{"compound": "CoSe", "space_group": "No. 166", "system": "2D sheet, 4 layers", "method": "DFT-LDA", "work function [eV]": 4.6}
{"compound": "γ-Sr2GeSe4", "system": "Bi_{Se} (3-fold site), 1 in 16", "method": "vdW-DF2", "remark": "doubtful: it includes the strain energy of another functional's geometry", "substitution energy [eV]": 2.3}
{"compound": "Nb2B3", "space_group": "No. 15", "system": "Hf_{Nb} (12-fold site), 1 in 20", "method": "SOGGA", "density of states within about 0.4 eV of the Fermi level [states/eV per atom]": 0.281}
{"compound": "ScHfIrPd (110)", "space_group": "No. 216", "system": "6.9 Å film", "method": "MVS", "density of states within about 0.2 eV of the Fermi level [states/eV per atom]": 0.688}